Relaxed structures from a DFT study of interstitial O near the interface of amorphous ZrO2 on amorphous SiO2

They can include metastable forms and reference structures, such as a clean host or a free molecule. Learned potentials proposed many of the starting structures, and made any amorphous part.

A periodic cell (O301Si70Zr80, charge +1, net moment 1 μB), relaxed in HSE06:
451
Lattice="11 11 0 -11 11 0 0 0 24.5741" pbc="T T T"
Zr -2.914 18.448 0.005
Zr -2.953 7.401 0.088
O 7.023 14.687 0.12
Si -2.975 13.397 0.241
Si 7.994 13.372 0.217
O -3.905 14.778 0.234
Zr -7.743 10.757 0.272
Zr 3.283 10.772 0.306
O 0.705 19.688 0.384
O 0.739 8.724 0.503
O 1.183 3.31 0.575
O 1.28 14.254 0.576
Zr -6.675 7.592 0.916
O -3.972 12.284 0.929
Zr 4.34 7.604 0.986
O 7.064 12.237 0.965
O -1.699 2.823 1.103
O -1.67 13.845 1.116
Zr -0.27 15.67 1.117
Zr -0.396 4.697 1.156
O -4.77 8.045 1.237
O -2.135 16.816 1.165
Zr -0.222 21.277 1.25
O 6.259 8.022 1.258
Zr -0.224 10.347 1.308
O 1.574 11.307 1.318
O -2.28 5.823 1.388
O -1.987 8.736 1.424
O -9.442 11.25 1.366
O -1.987 19.712 1.398
Zr -3.722 10.097 1.506
Zr 7.268 10.099 1.535
O -7.613 9.252 1.917
O -7.059 11.861 1.904
O 3.378 9.251 2.026
O 9.103 11.142 2.041
O -1.953 11.188 2.026
O 3.956 11.871 1.964
Zr -8.762 13.164 2.094
Zr 2.221 13.127 2.185
O 0.587 5.968 2.343
O 0.614 16.924 2.364
O -6.821 14.311 2.466
O 3.42 17.685 2.502
O 3.448 6.677 2.564
O 4.138 14.349 2.577
Zr -3.144 15.907 2.649
Zr -5.331 12.928 2.665
Zr 5.647 12.951 2.805
O -5.165 10.799 2.911
O 0.206 20.031 2.935
O 0.251 1.72 3.045
Zr -3.168 4.983 3.049
O 0.215 9.132 2.996
O 5.869 10.811 3.009
O -3.593 13.963 3.011
O 7.386 13.989 3.018
Zr -1.727 1.919 3.143
O 0.215 12.588 3.068
O -1.208 4.195 3.232
Zr -1.713 12.923 3.217
O -1.249 15.202 3.195
Zr 1.699 7.706 3.322
O 7.594 9.158 3.345
Zr 1.695 18.631 3.316
O 1.767 3.696 3.413
O -3.421 9.214 3.358
Zr -1.641 19.235 3.446
O -5.09 5.488 3.549
Zr -1.638 8.303 3.489
Zr -7.318 10.464 3.535
O 1.592 14.587 3.486
O -5.036 16.279 3.49
Zr 3.738 10.477 3.631
Zr 3.862 4.945 3.693
Zr 3.924 16.049 3.728
O -2.752 17.468 3.923
O 2.552 12.045 4.045
O -8.377 12.11 4.024
O -2.739 6.648 4.164
Zr 0.325 5.093 4.362
O 8.234 11.606 4.442
Zr 0.276 16.029 4.428
O -0.074 7.173 4.544
O -8.248 8.802 4.538
O -2.705 11.599 4.49
O 2.711 8.82 4.633
O -5.524 12.656 4.626
O -0.098 18.129 4.56
O 2.181 6.023 4.693
O 5.305 12.73 4.725
O 2.16 17.015 4.679
Zr -4.31 10.216 4.871
Zr 1.104 2.082 5.011
Zr 6.77 10.077 4.952
Zr 1.115 13.07 5.095
O -6.324 10.249 5.242
O -1.065 2.428 5.26
O 4.775 10.13 5.286
O -1.053 13.455 5.325
Zr -4.368 17.167 5.303
O -3.487 4.452 5.406
O -1.723 9.02 5.41
O -7.22 14.776 5.387
O 3.833 14.923 5.425
O -1.753 19.997 5.364
Zr -4.412 6.325 5.547
O 6.201 8.143 5.456
O -4.802 8.292 5.51
O 4.58 6.185 5.564
O -10.753 11.237 5.56
O 4.539 17.337 5.628
O 0.271 11.235 5.682
O 1.169 3.922 5.858
O 1.207 14.96 5.914
O -0.887 5.366 6.065
O -3.547 15.507 6.104
O -0.94 16.355 6.149
Zr 9.231 11.496 6.19
Zr 4.251 8.297 6.258
Zr -6.796 8.417 6.268
Zr -1.767 11.371 6.272
Zr -6.602 12.997 6.264
Zr -1.097 7.372 6.448
Zr -1.005 18.415 6.413
Zr 4.418 13.257 6.478
Zr -2.086 3.752 6.56
Zr 2.717 5.157 6.626
O -8.708 12.508 6.719
O 2.39 12.688 6.749
Zr 2.739 16.216 6.703
O -3.695 10.725 6.75
O 7.432 10.65 6.825
Zr -1.958 14.638 6.849
O -2.955 18.012 6.963
O -2.986 6.725 7.082
Zr 1.048 10.05 7.071
O 0.644 8.018 7.233
Zr -9.877 10.462 7.167
O 8.317 12.938 7.241
O -8.121 9.653 7.316
O 2.982 9.723 7.323
O 0.519 19.393 7.264
O 3.225 6.934 7.547
O -2.475 12.797 7.529
O -6.191 11.479 7.591
O 4.944 11.573 7.595
O -5.233 13.724 7.567
O 3.183 18.052 7.571
O -0.972 10.113 7.733
O 5.867 13.944 7.733
O 10.197 10.769 7.92
O 3.343 3.679 8.009
O 5.179 8.59 8.026
O 1.149 16.709 8.027
O 1.238 5.451 8.095
O -5.895 8.804 8.055
O 3.35 14.742 8.07
O -0.031 14.164 8.171
O 0.132 2.892 8.279
O -5.245 5.816 8.374
Zr -4.27 11.885 8.388
Zr 6.776 12.031 8.351
O -2.16 4.282 8.519
O 1.078 11.275 8.655
Zr 1.756 13.198 8.698
O -5.194 16.549 8.727
Zr -3.197 17.288 8.739
Zr 1.928 2.294 8.759
O -2.344 15.392 8.858
Zr 1.641 18.572 8.862
Zr 1.754 7.28 9.014
Zr 4.035 10.374 9.024
O -9.285 11.293 8.963
Zr -3.241 6.067 9.056
Zr -7.146 10.476 9.092
Zr -5.992 14.719 9.21
O -1.219 17.681 9.234
Zr -0.194 4.601 9.338
O -1.218 6.529 9.272
Zr 5.075 15.08 9.399
Zr -0.143 15.772 9.362
Zr -6.104 7.47 9.512
O -2.772 10.917 9.549
Zr 4.883 7.346 9.573
O 3.358 12.315 9.622
O 3.219 8.595 9.706
Zr -0.755 10.492 9.743
O 6.067 10.454 9.689
O -7.184 12.712 9.716
O -7.872 8.594 9.76
O 0.497 8.742 9.825
O -5.211 10.722 9.828
O 8.416 12.098 9.787
O 6.978 7.646 9.906
O -4.008 7.717 9.874
Zr 10.163 10.762 9.928
O 0.374 20.001 9.872
O -4.402 13.571 9.954
O 3.389 6.059 10.122
O 3.759 16.872 10.14
O 5.955 13.223 10.188
O -4.087 4.614 10.306
O 1.383 14.604 10.382
O 1.439 3.511 10.528
O 0.914 6.065 10.597
O 1.014 17.309 10.563
O -0.237 12.147 10.734
Zr 7.953 13.89 10.737
O 9.035 9.311 10.839
Zr -3.759 9.595 10.85
O -1.172 3.689 11.003
O -1.715 9.184 11.04
Zr -3.013 14.53 11.035
O 0.011 0.992 11.122
Zr -0.605 7.488 11.116
Zr 7.03 9.407 11.131
O -1.083 14.992 11.103
Zr -0.602 18.67 11.083
O 3.973 14.677 11.186
O -6.889 14.776 11.177
O -4.385 16.202 11.16
O -5.873 8.543 11.349
O 3.915 10.611 11.43
O 5.117 8.343 11.472
O -7.291 10.741 11.505
Zr 4.197 12.696 11.55
Zr 2.576 16.113 11.612
Zr 2.55 5.094 11.652
Zr -6.869 12.767 11.738
O -2.126 6.462 11.983
Zr 0.182 13.587 11.965
Zr 0.218 2.671 12.112
O -2.035 17.674 12.155
Si -6.805 9.431 12.336
O 7.287 10.917 12.324
O -4.254 15.656 12.338
Si 4.174 9.335 12.377
O -3.592 10.798 12.359
O 2.297 12.867 12.43
O -2.686 13.227 12.458
O 7.905 13.416 12.613
O -8.636 13.02 12.671
O 0.41 18.872 12.731
O 0.488 7.436 12.753
O -5.256 12.78 12.836
O -3.763 8.167 13.024
O 2.9 8.704 13.134
Si -3.765 12.185 13.115
O 5.445 12.633 13.064
O 0.952 15.301 13.131
O 3.44 5.929 13.22
O 7.25 8.263 13.194
O -8.003 8.735 13.19
Si 6.997 12.213 13.235
O 3.411 16.934 13.21
O 0.885 4.346 13.28
Si -2.692 6.986 13.383
O -5.778 9.848 13.549
O 5.179 9.765 13.605
Si -2.585 18.163 13.573
O 0.21 12.779 13.786
Si 1.765 12.404 13.922
O 0.23 1.842 13.95
O -9.09 10.841 14.118
O 1.948 10.845 14.099
Si -9.237 12.414 14.098
Si -4.807 8.713 14.172
O -3.378 5.833 14.283
Si 0.04 7.472 14.289
O -1.56 7.714 14.298
Si 0.1 18.633 14.289
Si 6.141 8.708 14.351
O -1.439 15.197 14.416
O -5.667 7.386 14.486
Si 2.238 9.336 14.489
Si -8.644 9.371 14.544
O -3.249 17.024 14.498
Si 4.306 17.122 14.543
O -1.485 18.948 14.469
Si 4.284 6.091 14.578
O 5.324 7.354 14.621
Si 0.171 15.57 14.557
O -1.442 4.175 14.654
O -3.509 11.976 14.696
Si 0.155 4.554 14.755
O 7.432 11.918 14.759
O -5.962 15.669 14.798
O 5.002 15.67 14.79
O 0.363 17.145 14.806
O 0.873 8.659 14.983
O 2.648 13.17 15.014
O 0.358 6.116 15.086
O 1.064 19.607 15.116
O -8.283 13.055 15.205
O -3.903 9.399 15.33
Si -2.735 4.838 15.39
Si -2.603 15.822 15.373
O 7.027 9.419 15.505
O 3.283 9.278 15.712
O -7.602 9.446 15.774
O 3.423 6.32 15.947
Si -3.391 10.865 15.851
Si 7.697 10.871 15.939
O -3.808 14.884 15.938
O 0.605 14.864 15.941
O 7.116 14.829 15.957
O 3.54 17.425 15.959
O 0.655 3.796 16.088
Si 5.496 14.909 16.138
Si -5.42 14.979 16.159
O 9.261 10.922 16.398
O 4.818 13.448 16.372
O -6.061 13.52 16.434
O -1.899 10.924 16.491
Si 3.266 13.003 16.499
O -2.181 5.695 16.644
Si -7.575 13.015 16.654
O -1.821 16.389 16.656
O 2.965 11.514 17.021
O 0.181 12.471 17.021
O 0.375 1.363 17.134
O -4.363 11.236 17.084
Si 3.334 9.963 17.17
Si -7.609 9.966 17.297
O 6.953 11.312 17.294
O -7.707 11.559 17.295
Si 0.785 13.973 17.269
Si 0.92 2.896 17.393
Si 4.114 6.22 17.412
O 4.954 15.768 17.415
O -5.967 15.874 17.412
Si 4.309 17.261 17.385
O 2.388 13.926 17.503
O 2.523 2.943 17.623
O -5.387 7.205 17.561
O 5.156 7.416 17.735
O 4.812 9.969 17.714
Si 10.024 11.617 17.661
Si -1.087 11.691 17.664
O -6.232 9.639 18.024
Si -2.068 5.765 18.242
O 2.442 9.099 18.194
O -8.68 9.178 18.209
Si -2.163 16.729 18.186
O -3.53 17.522 18.246
Si -4.836 10.343 18.324
Si 6.178 10.403 18.357
O -1.946 12.838 18.461
O 9.186 12.772 18.454
O 2.988 6.452 18.551
O 0.058 14.51 18.626
O 3.277 17.668 18.555
O -0.706 6.51 18.685
O 6.96 9.034 18.737
O -3.883 9.078 18.662
O -0.981 17.643 18.743
O 0.211 3.398 18.761
Si 6.377 7.528 18.784
Si -4.47 7.572 18.84
O 10.303 10.501 18.803
O -0.666 10.63 18.812
O -2.229 4.296 18.869
O -3.236 6.592 18.917
O -2.375 15.379 19.036
Si -1.293 3.071 19.277
Si 2.605 7.882 19.254
Si -1.391 14.134 19.274
Si 2.585 18.962 19.258
O -4.965 11.294 19.603
O 5.947 11.252 19.692
O 1.176 18.515 19.807
O 1.213 7.695 19.98
Si -0.313 7.248 20.063
Si -0.355 18.234 20.086
O -5.222 7.343 20.247
O 5.959 7.114 20.3
Si -1.12 10.21 20.31
Si 9.859 10.203 20.332
O 3.682 8.316 20.399
O -1.15 8.601 20.389
O -7.528 8.452 20.54
O -1.087 19.607 20.543
O 8.371 10.732 20.676
O -2.582 10.777 20.687
O -1.373 2.874 20.894
Si -4.006 11.501 20.866
Si 6.968 11.496 20.9
O -1.389 13.886 20.894
O 7.174 13.079 21.03
O -3.847 13.086 21.063
O -0.505 6.194 21.288
Si 4.76 7.525 21.312
Si -6.375 7.62 21.326
O 10.883 10.968 21.337
O -0.486 17.126 21.27
O -0.081 10.88 21.365
Si -2.677 2.847 21.856
O 4.015 6.234 21.94
Si -2.69 13.859 21.867
O 3.936 17.264 21.885
O -3.212 4.318 22.243
O -4.759 10.914 22.158
O 6.243 10.974 22.237
O -3.231 15.321 22.286
O -5.668 8.472 22.535
O 5.396 8.486 22.477
O 1.1 18.546 22.674
O 0.999 1.907 22.793
Si -0.306 6.609 22.84
O 1.074 7.514 22.804
Si 0.442 11.329 22.816
Si -10.575 11.377 22.791
O 1.017 12.86 22.809
Si -0.228 17.573 22.803
O 5.201 15.226 22.903
O 2.607 4.123 23.016
O 2.623 15.079 22.979
O -5.798 15.184 23.036
Si 3.89 5.141 23.14
O -9.281 10.321 23.11
Si 3.873 16.142 23.065
Si -4.929 9.743 23.222
Si 6.084 9.747 23.237
O 1.73 10.28 23.159
O -1.551 7.488 23.325
O -2.492 13.086 23.296
O 8.517 13.057 23.275
O -1.495 18.427 23.283
Si -4.319 4.622 23.392
Si -4.313 15.644 23.45
Si 1.596 19.706 23.644
Si 1.949 2.83 23.744
Si 1.599 8.688 23.742
Si 2.023 13.767 23.723
O -4.232 6.155 23.806
O -4.252 17.187 23.811
O -0.194 5.384 23.9
O -0.017 16.38 23.875
O -3.539 9.38 23.983
O 7.491 9.396 23.972
O -0.566 11.051 24.021
O 10.435 11.068 24.001
O -7.848 8.648 24.08
O 3.169 8.634 24.147
O 3.145 12.742 24.284
O -7.963 12.813 24.391
O 3.91 5.948 24.533
O 5.24 10.237 24.548
O -5.786 10.31 24.49
O 3.897 16.939 24.467

A periodic cell (O301Si70Zr80), relaxed in HSE06:
451
Lattice="11 11 0 -11 11 0 0 0 24.5741" pbc="T T T"
Zr -2.924 18.431 0.041
Zr -2.952 7.404 0.105
O 7.026 14.688 0.111
Si -2.972 13.398 0.228
Si 8.001 13.379 0.219
O -3.912 14.758 0.188
Zr -7.737 10.763 0.275
Zr 3.301 10.788 0.287
O 0.716 19.686 0.41
O 0.747 8.752 0.52
O 1.185 3.312 0.576
O 1.282 14.262 0.578
Zr -6.674 7.6 0.924
O -3.959 12.28 0.921
Zr 4.341 7.618 0.969
O 7.067 12.245 0.962
O -1.694 2.829 1.105
O -1.664 13.836 1.108
Zr -0.295 15.657 1.138
Zr -0.39 4.699 1.166
O -4.768 8.043 1.235
O -2.174 16.811 1.234
O 6.262 8.023 1.259
Zr -0.206 10.385 1.341
O 1.6 11.32 1.304
Zr -0.22 21.278 1.267
O -2.276 5.838 1.419
O -1.982 8.743 1.425
O -9.442 11.256 1.351
O -1.985 19.711 1.418
Zr -3.719 10.111 1.507
Zr 7.28 10.105 1.541
O -7.595 9.27 1.915
O -7.053 11.871 1.904
O 3.973 11.894 1.946
O 3.403 9.275 1.999
O 9.1 11.149 2.036
O -1.96 11.184 2.038
Zr -8.765 13.159 2.103
Zr 2.226 13.133 2.181
O 0.604 5.964 2.34
O 0.609 16.914 2.37
O 3.446 6.699 2.542
O -6.825 14.33 2.476
O 3.425 17.697 2.51
O 4.144 14.37 2.584
Zr -5.334 12.943 2.689
Zr 5.657 12.968 2.797
Zr -3.14 15.938 2.772
O -5.151 10.816 2.919
O 0.246 1.7 3.043
O 0.218 9.145 3.004
O 5.878 10.825 3.003
O 0.204 12.541 3.038
O -3.598 13.973 3.003
O 7.394 14.005 3.019
O 0.203 20.04 2.957
Zr -1.715 1.926 3.149
Zr -3.143 4.994 3.093
O -1.189 4.196 3.239
Zr -1.717 12.921 3.219
O -1.24 15.188 3.218
Zr 1.697 7.707 3.317
Zr 1.685 18.63 3.331
O 1.741 3.673 3.428
O -3.427 9.202 3.353
O 7.595 9.17 3.358
Zr -1.639 8.308 3.48
Zr -7.306 10.473 3.541
O 1.558 14.558 3.484
O -5.042 16.324 3.529
Zr -1.643 19.243 3.482
O -5.065 5.506 3.575
Zr 3.753 10.488 3.609
Zr 3.886 4.982 3.691
Zr 3.957 16.072 3.739
O 2.557 12.045 4.027
O -8.403 12.092 3.999
O -2.747 17.503 4.017
O -2.711 6.657 4.215
Zr 0.351 5.089 4.374
O 8.253 11.611 4.443
Zr 0.292 16.02 4.436
O -0.065 7.177 4.53
O -8.253 8.805 4.535
O -2.716 11.608 4.49
O 2.736 8.826 4.605
O -5.57 12.672 4.639
O -0.092 18.122 4.577
O 2.192 6.035 4.679
O 5.322 12.74 4.716
O 2.173 17.008 4.676
Zr -4.296 10.2 4.882
Zr 1.129 2.088 5.028
Zr 6.771 10.091 4.963
Zr 1.121 13.054 5.095
O -6.3 10.213 5.227
O -1.038 2.44 5.269
O 4.774 10.157 5.278
O -1.031 13.432 5.316
O 3.811 3.822 5.374
O -3.448 4.454 5.42
O -1.718 9.042 5.397
O 3.845 14.92 5.415
Zr -4.384 17.165 5.415
O -1.754 19.983 5.403
O 6.213 8.166 5.49
O -4.779 8.27 5.526
O 4.562 6.229 5.563
Zr -4.399 6.314 5.601
O -10.737 11.248 5.583
O 4.548 17.327 5.634
O 0.281 11.221 5.686
O 1.21 3.937 5.872
O 1.23 14.946 5.911
O -3.501 15.398 5.871
O -0.854 5.372 6.076
Zr 4.242 8.333 6.243
Zr 9.239 11.508 6.197
O -0.914 16.329 6.156
Zr -6.788 8.414 6.262
Zr -1.767 11.364 6.272
Zr -6.553 13.094 6.333
Zr -1.093 7.381 6.422
Zr -1.029 18.375 6.441
Zr 4.436 13.258 6.473
Zr -2.046 3.758 6.585
Zr 2.758 5.17 6.641
O -8.653 12.56 6.715
O 2.406 12.681 6.737
Zr 2.751 16.209 6.7
O -3.681 10.713 6.752
O 7.428 10.676 6.822
Zr -1.977 14.627 6.808
O -2.96 17.896 6.995
O -2.95 6.732 7.108
Zr 1.035 10.067 7.102
O 0.635 8.023 7.233
Zr -9.907 10.395 7.167
O -8.101 9.686 7.297
O 2.968 9.745 7.326
O 8.34 12.95 7.251
O 0.532 19.345 7.26
O 3.219 6.982 7.529
O -2.461 12.787 7.529
O -6.152 11.509 7.582
O 4.954 11.588 7.599
O -5.153 13.791 7.595
O 3.177 18.057 7.55
O -0.978 10.121 7.747
O 5.889 13.956 7.721
O 10.157 10.713 7.903
O 3.418 3.693 8.006
O 5.162 8.676 8.014
O -5.886 8.793 8.036
O 1.184 16.669 8.038
O 1.273 5.454 8.105
O 3.379 14.735 8.06
O 0.003 14.134 8.165
O 0.141 2.91 8.271
O -5.21 5.824 8.357
Zr -4.265 11.898 8.412
Zr 6.788 12.049 8.361
O -5.207 16.675 8.372
O -2.141 4.285 8.543
Zr 1.959 2.3 8.723
O 1.07 11.299 8.68
Zr 1.781 13.209 8.684
O -2.318 15.355 8.792
Zr -3.203 17.252 8.842
O -9.38 11.297 8.924
Zr 1.66 18.535 8.871
Zr 1.758 7.3 8.992
Zr 4.05 10.371 9.021
Zr -3.21 6.077 9.082
Zr -7.149 10.486 9.072
Zr -5.875 14.866 9.243
O -1.188 17.673 9.2
O -1.185 6.518 9.311
Zr -0.147 15.74 9.349
Zr -0.158 4.601 9.353
Zr 5.102 15.085 9.389
Zr 4.909 7.356 9.506
Zr -6.085 7.48 9.51
O -2.774 10.919 9.572
O 3.38 12.32 9.619
O -7.856 8.595 9.742
O 3.228 8.573 9.708
O 6.08 10.492 9.701
O -7.258 12.621 9.696
O 6.982 7.727 9.847
O 0.506 8.76 9.82
Zr -0.761 10.504 9.762
O -5.22 10.676 9.82
O 8.443 12.119 9.786
O 0.404 19.995 9.848
O -3.994 7.726 9.882
Zr 10.208 10.77 9.913
O -4.474 13.464 9.982
O 3.501 5.987 10.06
O 3.769 16.878 10.117
O 5.981 13.243 10.176
O -4.073 4.632 10.316
O 1.391 14.593 10.384
O 1.45 3.524 10.517
O -4.459 16.102 10.53
O 0.99 6.099 10.601
O 1.028 17.297 10.56
Zr 7.983 13.903 10.734
O 9.065 9.331 10.821
O -0.266 12.133 10.789
Zr -3.753 9.599 10.871
O -1.146 3.703 11.019
Zr -3.059 14.519 11.001
O 0.015 0.993 11.144
Zr -0.57 7.498 11.126
O -1.704 9.18 11.053
Zr 7.052 9.423 11.12
O -6.891 14.73 11.134
O -1.087 14.991 11.085
Zr -0.586 18.675 11.056
O 3.988 14.681 11.17
O 5.133 8.348 11.439
O -5.871 8.506 11.37
O 3.914 10.608 11.415
O -7.292 10.707 11.509
Zr 4.199 12.696 11.54
Zr 2.617 5.08 11.608
Zr 2.587 16.108 11.599
Zr -6.846 12.736 11.696
O -4.227 15.816 11.931
O -2.096 6.472 11.993
Zr 0.172 13.61 11.963
Zr 0.252 2.676 12.115
O -2.041 17.693 12.073
Si -6.806 9.405 12.344
O 7.32 10.921 12.332
Si 4.188 9.326 12.35
O -3.586 10.816 12.367
O 2.31 12.867 12.426
O -2.753 13.283 12.506
O 7.911 13.431 12.611
O -8.607 13.021 12.65
O 0.411 18.856 12.714
O 0.5 7.444 12.773
O -5.304 12.727 12.886
O -3.744 8.167 13.035
O 5.456 12.625 13.049
O 2.914 8.703 13.121
Si -3.788 12.196 13.139
O 0.983 15.312 13.129
O 3.473 5.923 13.194
O 7.255 8.255 13.164
O -8.008 8.71 13.197
Si 7.011 12.221 13.228
O 3.434 16.921 13.199
O 0.896 4.337 13.302
Si -2.669 6.988 13.392
Si -2.604 18.117 13.504
O -5.778 9.822 13.559
O 5.193 9.759 13.579
O 0.221 12.8 13.79
O 0.267 1.824 13.947
Si 1.77 12.404 13.913
O 1.938 10.84 14.089
O -8.999 10.858 14.141
Si -9.192 12.425 14.085
Si -4.799 8.698 14.179
O -3.356 5.827 14.282
Si 0.055 7.468 14.309
O -1.545 7.715 14.32
Si 6.158 8.706 14.325
Si 0.091 18.624 14.269
O -1.398 15.205 14.411
O -3.266 16.966 14.414
O -1.504 18.875 14.432
O -5.647 7.363 14.493
Si 2.255 9.335 14.477
Si -8.647 9.36 14.545
Si 4.318 17.106 14.537
Si 4.317 6.08 14.551
O 5.347 7.353 14.612
Si 0.206 15.581 14.557
O -1.428 4.162 14.682
O -3.51 11.964 14.716
Si 0.171 4.547 14.77
O 7.437 11.935 14.759
O -5.93 15.66 14.779
O 5.012 15.653 14.79
O 0.414 17.154 14.81
O 0.902 8.649 14.999
O 2.661 13.157 15.011
O 0.364 6.111 15.104
O 1.015 19.651 15.085
O -8.264 13.107 15.193
O -3.903 9.384 15.345
Si -2.592 15.818 15.337
Si -2.724 4.836 15.398
O 7.04 9.425 15.48
O 3.311 9.289 15.694
O -7.617 9.369 15.789
O 3.451 6.311 15.921
Si -3.387 10.85 15.861
Si 7.699 10.875 15.927
O -3.78 14.872 15.929
O 0.631 14.872 15.944
O 7.124 14.831 15.969
O 3.545 17.407 15.951
O 0.67 3.796 16.111
Si 5.503 14.901 16.142
Si -5.393 14.97 16.142
O 9.261 10.922 16.399
O 4.829 13.437 16.376
O -6.038 13.515 16.433
O -1.891 10.903 16.498
Si 3.276 12.992 16.496
Si -7.555 13.014 16.636
O -1.834 16.436 16.616
O -2.182 5.705 16.651
O 2.97 11.505 17.022
O 0.188 12.468 17.009
O 0.386 1.353 17.136
O -4.352 11.221 17.1
Si 3.341 9.955 17.16
O -7.695 11.538 17.232
Si -7.612 9.947 17.289
O 6.947 11.306 17.282
Si 0.799 13.967 17.262
Si 0.939 2.881 17.402
Si 4.139 6.216 17.388
O 4.951 15.758 17.417
O -5.939 15.873 17.392
Si 4.309 17.253 17.38
O 2.4 13.914 17.503
O 2.543 2.914 17.634
O -5.382 7.191 17.563
O 5.176 7.413 17.721
O 4.809 9.961 17.732
Si 10.032 11.611 17.659
Si -1.076 11.683 17.659
O -6.236 9.627 18.024
Si -2.062 5.763 18.248
O 2.439 9.08 18.169
O -8.687 9.188 18.225
Si -2.15 16.735 18.159
Si -4.839 10.327 18.332
O -3.507 17.537 18.259
Si 6.18 10.404 18.355
O 3.01 6.444 18.527
O -1.938 12.829 18.45
O 9.196 12.766 18.456
O 3.274 17.674 18.544
O 0.068 14.502 18.618
O -0.703 6.513 18.691
O 6.965 9.039 18.741
O -3.888 9.061 18.673
O -0.955 17.62 18.741
O 0.233 3.377 18.775
Si 6.385 7.531 18.783
Si -4.47 7.553 18.846
O 10.313 10.495 18.801
O -0.645 10.635 18.817
O -2.206 4.289 18.865
O -3.235 6.576 18.932
O -2.369 15.37 18.984
Si 2.617 7.87 19.233
Si -1.276 3.063 19.28
Si -1.387 14.132 19.255
Si 2.585 18.963 19.262
O -4.975 11.276 19.613
O 5.957 11.261 19.686
O 1.185 18.503 19.825
O 1.234 7.67 19.974
Si -0.297 7.246 20.068
Si -0.35 18.221 20.09
O -5.228 7.323 20.25
O 5.96 7.11 20.295
Si -1.11 10.215 20.312
Si 9.867 10.196 20.33
O 3.693 8.32 20.375
O -1.122 8.606 20.392
O -7.522 8.454 20.539
O -1.085 19.598 20.532
O 8.381 10.729 20.667
O -2.583 10.766 20.67
O -1.364 2.872 20.897
Si -4.002 11.495 20.863
Si 6.98 11.494 20.896
O -1.389 13.897 20.874
O -3.837 13.079 21.047
O 7.184 13.076 21.032
O -0.498 6.198 21.296
Si 4.759 7.527 21.303
Si -6.374 7.622 21.33
O 10.887 10.958 21.341
O -0.495 17.127 21.284
O -0.093 10.898 21.38
Si -2.669 2.848 21.858
O 3.998 6.243 21.925
Si -2.685 13.862 21.853
O 3.929 17.274 21.894
O -3.211 4.317 22.235
O -4.744 10.919 22.165
O 6.26 10.963 22.232
O -3.238 15.323 22.255
O -5.661 8.479 22.529
O 5.398 8.485 22.469
O 1.088 18.537 22.7
O 0.995 1.899 22.802
Si -0.312 6.62 22.849
O 1.06 7.536 22.815
Si 0.435 11.345 22.83
Si -10.578 11.367 22.801
O 1.008 12.877 22.812
Si -0.248 17.572 22.822
O 5.202 15.236 22.899
O 2.601 4.124 23.012
O 2.617 15.096 22.98
O -5.804 15.197 23.006
Si 3.882 5.147 23.127
O -9.284 10.311 23.116
Si 3.874 16.15 23.072
Si -4.921 9.745 23.225
Si 6.099 9.737 23.233
O 1.725 10.298 23.158
O -1.563 7.494 23.324
O -2.475 13.091 23.279
O 8.529 13.061 23.277
O -1.509 18.43 23.305
Si -4.315 4.626 23.387
Si -4.315 15.641 23.427
Si 1.949 2.829 23.745
Si 2.019 13.781 23.723
Si 1.595 19.7 23.662
O -4.221 6.157 23.803
Si 1.592 8.709 23.751
O -4.244 17.183 23.799
O -0.199 5.396 23.909
O -0.056 16.373 23.893
O -3.534 9.38 23.987
O 7.499 9.382 23.976
O -0.563 11.068 24.043
O 10.43 11.052 24.006
O -7.845 8.645 24.082
O 3.168 8.648 24.131
O 3.153 12.757 24.261
O -7.955 12.815 24.383
O 3.909 5.958 24.517
O 5.251 10.236 24.537
O -5.783 10.311 24.488
O 3.905 16.941 24.476
